Computed values

amorphous HfSiO4, reaction Hf-O + CH3OH → Hf-OCH3 + H-O of one molecule with one Hf-O bond, at one 1.98 Å bond picked for a low transition state, with the attacked Hf bonded to 6 O, and the leaving O to 1 Si and 1 Hf at an angle of 142° to the bond by r²SCAN on r²SCAN+rVV10 geometries (remark: not checked against measurements; a learned potential made the glass; other bonds change too; the search is unsure in glasses with a metal) -> ΔE(free molecule + empty glass → pre-reaction complex) -0.51 eV
amorphous SiBCN with 8 at.% H (Si28B24N54C8H10 model), reaction Si-N + HBr → Si-Br + H-N of one molecule with one Si-N bond, one representative scissile bond of 1.67 Å making angles of 124° and 140° at N, first shells: 3 N and 1 C around the attacked Si, 3 Si around the leaving N by r²SCAN+rVV10 (remark: not checked against measurements; the glass is a bond-switching model; other bonds change too; this glass's gap and easiest reactions may be those of defects) -> ΔE(free molecule + empty glass → pre-reaction complex) 6.64 eV
amorphous As2Se3, reaction As-Se + HCl → As-Cl + H-Se of one molecule with one As-Se bond, at one 2.42 Å bond picked as typical, with the attacked As bonded to 3 Se, and the leaving Se to 2 As at an angle of 100° to the bond by rev-vdW-DF2 on r²SCAN+rVV10 geometries (remark: not checked against measurements; a learned potential made the glass) -> ΔE(free molecule + empty glass → pre-reaction complex) 0.75 eV
a-GeSe, reaction Ge-Se + CH3OH → Ge-OCH3 + H-Se of one molecule with one Ge-Se bond, for one 2.36 Å Ge–Se bond chosen for its low-energy transition state, attacked Ge coordinated by 4 Se, leaving Se by 2 Ge, Ge–Se–Ge angle 97° by r²SCAN+rVV10 (remark: not checked against measurements; a learned potential made the glass) -> ΔE(free molecule + empty glass → pre-reaction complex) -0.77 eV
H-free amorphous silicon oxycarbide with 9 at.% C (Si42C10O64 model), reaction Si-O + HBr → Si-Br + H-O of one molecule with one Si-O bond, attack on Si bonded to 3 O and 1 C, cleaving one typical 1.67 Å bond to O that bridges 2 Si at 131° by PBE0-D3(BJ) on r²SCAN+rVV10 geometries (remark: not checked against measurements; the glass is a bond-switching model) -> ΔE(free molecule + empty glass → pre-reaction complex) -0.56 eV
hydrogenated amorphous silicon carbonitride (SiCN:H) with 21% H (modelled as Si46N32C26H28), reaction Si-H + H2 → Si-H + H2 of one molecule with one Si-H bond, at one 1.46 Å bond picked for a low product, with the attacked Si bonded to 1 H, 2 N and 1 C, and the leaving H to 1 Si by PBE0-D3(BJ) on r²SCAN+rVV10 geometries (remark: not checked against measurements; the glass is a bond-switching model; this glass's gap and easiest reactions may be those of defects) -> ΔE(free molecule + empty glass → pre-reaction complex) -0.17 eV
a-Zn2SiO4, reaction Si-O + H2 → Si-H + H-O of one molecule with one Si-O bond, one site selected for a low-lying product, d(Si–O) = 1.65 Å, attacked Si with 4 O neighbors, leaving O with 1 Si and 2 Zn, ∠ at O = 91° and 111° from this bond by r²SCAN on r²SCAN+rVV10 geometries (remark: not checked against measurements; a learned potential made the glass; the search is unsure in glasses with a metal) -> ΔE(free molecule + empty glass → pre-reaction complex) 0.29 eV
a-Ta2O5, reaction Ta-O + HCl → Ta-Cl + H-O of one molecule with one Ta-O bond, for one 1.89 Å Ta–O bond chosen for its low-energy transition state, attacked Ta coordinated by 5 O, leaving O by 2 Ta, Ta–O–Ta angle 160° by PBE0-D3(BJ) on r²SCAN+rVV10 geometries (remark: not checked against measurements; a learned potential made the glass; the search is unsure in glasses with a metal) -> ΔE(free molecule + empty glass → pre-reaction complex) 0.14 eV
B- and P-doped silica glass with B:P:Si = 3:2:14 (simulated as Si28B6P4O75), reaction B-O + HBr → B-Br + H-O of one molecule with one B-O bond, one reaction site chosen for a low transition state: 1.38 Å bond, attacked B 3-fold coordinated by O, leaving O linked to 1 B and 1 Si at 127° from the bond by rev-vdW-DF2 on r²SCAN+rVV10 geometries (remark: not checked against measurements; the glass is a bond-switching model) -> ΔE(free molecule + empty glass → pre-reaction complex) -0.44 eV
amorphous SiO2 network averaging 1/6 OH group per Si atom (model stoichiometry Si36O75H6), reaction Si-OH + H2S → Si-SH + H2O of one molecule with one Si-OH bond, for one reaction site picked to give a low-energy transition state, where O joining 1 H and 1 Si at 119° is displaced from Si bonded to 4 O, breaking a 1.61 Å bond by r²SCAN+rVV10 (remark: not checked against measurements; the glass is a bond-switching model) -> ΔE(free molecule + empty glass → pre-reaction complex) -0.47 eV
Si22C22O33H66 supercell representing low-k OSG (SiCOH) with one terminal methyl per Si, reaction Si-O + CH3OH → Si-OCH3 + H-O of one molecule with one Si-O bond, single site chosen for a low-energy product: bond length 1.63 Å, Si under attack with 4 O neighbors, departing O with 2 Si neighbors and a bond angle of 128° by rev-vdW-DF2 on r²SCAN+rVV10 geometries (remark: not checked against measurements; the glass is a bond-switching model) -> ΔE(free molecule + empty glass → pre-reaction complex) 0.05 eV
a-Al3O3N, reaction Al-N + H2 → Al-H + H-N of one molecule with one Al-N bond, local environment of one typical 1.89 Å bond: 1 O and 3 N around the attacked Al, 4 Al around the leaving N, whose remaining bonds make 82°, 88° and 114° with that bond by r²SCAN+rVV10 (remark: not checked against measurements; a learned potential made the glass; the search is unsure in glasses with a metal) -> ΔE(free molecule + empty glass → pre-reaction complex) 2.10 eV
a-Hf2Si2O5N2, reaction Hf-N + H2 → Hf-H + H-N of one molecule with one Hf-N bond, one 2.05 Å bond picked for low TS energy, with 4 O and 1 N on the attacked Hf and 1 Si and 2 Hf on the leaving N, whose other bonds make 99° and 122° with the reacting bond by r²SCAN on r²SCAN+rVV10 geometries (remark: not checked against measurements; a learned potential made the glass; the search is unsure in glasses with a metal) -> ΔE(free molecule + empty glass → pre-reaction complex) 0.55 eV
amorphous LaAlO3, reaction La-O + H2 → La-H + H-O of one molecule with one La-O bond, at one 2.5 Å bond picked as typical, with the attacked La bonded to 8 O, and the leaving O to 1 Al and 3 La at angles of 92°, 98° and 104° to the bond by rev-vdW-DF2 on r²SCAN+rVV10 geometries (remark: not checked against measurements; a learned potential made the glass; other bonds change too; the search is unsure in glasses with a metal; includes a lasting rearrangement of the glass) -> ΔE(free molecule + empty glass → pre-reaction complex) 0.96 eV
a-TiSi2O6, reaction Si-O + NH3 → Si-NH2 + H-O of one molecule with one Si-O bond, one bond chosen as representative, 1.61 Å long, coordination 4 O at the attacked Si and 2 Si at the leaving O, angle at that O 134° by rev-vdW-DF2 on r²SCAN+rVV10 geometries (remark: not checked against measurements; a learned potential made the glass; other bonds change too; the search is unsure in glasses with a metal; counted from a lower form of the glass) -> ΔE(free molecule + empty glass → pre-reaction complex) -0.83 eV
amorphous HfAl2O5, reaction Al-O + H2 → Al-H + H-O of one molecule with one Al-O bond, at one 1.82 Å bond picked as typical, with the attacked Al bonded to 5 O, and the leaving O to 3 Al at angles of 98° and 132° to the bond by rev-vdW-DF2 on r²SCAN+rVV10 geometries (remark: not checked against measurements; a learned potential made the glass; other bonds change too; the search is unsure in glasses with a metal) -> ΔE(free molecule + empty glass → pre-reaction complex) 1.28 eV
a-GeSe2, reaction Ge-Se + H2O → Ge-OH + H-Se of one molecule with one Ge-Se bond, one bond chosen as representative, 2.4 Å long, coordination 4 Se at the attacked Ge and 2 Ge at the leaving Se, angle at that Se 101° by PBE0-D3(BJ) on r²SCAN+rVV10 geometries (remark: not checked against measurements; a learned potential made the glass) -> ΔE(free molecule + empty glass → pre-reaction complex) -0.36 eV
amorphous SiOCN with 11 at.% H (Si40O40N18C10H14 model), reaction Si-N + H2S → Si-SH + H-N of one molecule with one Si-N bond, cleavage of one typical 1.74 Å bond between the attacked Si (bonded to 2 O, 2 N) and N (bonded to 3 Si, at 107° and 124° to the cleaved bond) by rev-vdW-DF2 on r²SCAN+rVV10 geometries (remark: not checked against measurements; the glass is a bond-switching model) -> ΔE(free molecule + empty glass → pre-reaction complex) -0.61 eV
amorphous SiC:H with a hydrogen content of 42 at.% (simulation cell Si40C44H60), reaction Si-H + HBr → Si-Br + H2 of one molecule with one Si-H bond, scissile bond 1.49 Å, one site picked for low product energy, Si reaction center bound to 1 H and 3 C, departing H bound to 1 Si by r²SCAN on r²SCAN+rVV10 geometries (remark: not checked against measurements; the glass is a bond-switching model) -> ΔE(free molecule + empty glass → pre-reaction complex) 0.59 eV
a-ZnSnO3, reaction Zn-O + H2O → Zn-OH + H-O of one molecule with one Zn-O bond, one reaction site chosen for a low transition state: 2 Å bond, attacked Zn 4-fold coordinated by O, leaving O linked to 2 Zn and 1 Sn, making angles of 97° and 125° with the bond by PBE0-D3(BJ) on r²SCAN+rVV10 geometries (remark: not checked against measurements; a learned potential made the glass; other bonds change too; the search is unsure in glasses with a metal; includes a lasting rearrangement of the glass) -> ΔE(free molecule + empty glass → pre-reaction complex) -0.27 eV
a-WO3, reaction W-O + H2 → W-H + H-O of one molecule with one W-O bond, one bond chosen as representative, 1.83 Å long, coordination 6 O at the attacked W and 2 W at the leaving O, angle at that O 112° by PBE0-D3(BJ) on r²SCAN+rVV10 geometries (remark: not checked against measurements; a learned potential made the glass; its cells are open ones, with large voids; the search is unsure in glasses with a metal) -> ΔE(free molecule + empty glass → pre-reaction complex) -0.12 eV
a-InGaZnO4, reaction Zn-O + CH3OH → Zn-OCH3 + H-O of one molecule with one Zn-O bond, at one 1.97 Å bond of the attacked ZnO4 unit, selected for low transition-state energy, the leaving O bound to 2 Zn and 2 In at 84°, 113° and 166° from the bond by rev-vdW-DF2 on r²SCAN+rVV10 geometries (remark: not checked against measurements; a learned potential made the glass; other bonds change too; the search is unsure in glasses with a metal) -> ΔE(free molecule + empty glass → pre-reaction complex) 1.17 eV
amorphous Ga2O3, reaction Ga-O + H2S → Ga-SH + H-O of one molecule with one Ga-O bond, at one 1.91 Å bond picked for a low transition state, with the attacked Ga bonded to 5 O, and the leaving O to 3 Ga at angles of 120° and 121° to the bond by r²SCAN on r²SCAN+rVV10 geometries (remark: not checked against measurements; a learned potential made the glass; the search is unsure in glasses with a metal) -> ΔE(free molecule + empty glass → pre-reaction complex) 0.40 eV
amorphous SiOₓ with x = 1.75 (modelled as Si40O70), reaction Si-O + HBr → Si-Br + H-O of one molecule with one Si-O bond, at one 1.62 Å bond picked as typical, with the attacked Si bonded to 4 O, and the leaving O to 2 Si at an angle of 127° to the bond by r²SCAN+rVV10 (remark: not checked against measurements; the glass is a bond-switching model) -> ΔE(free molecule + empty glass → pre-reaction complex) -0.15 eV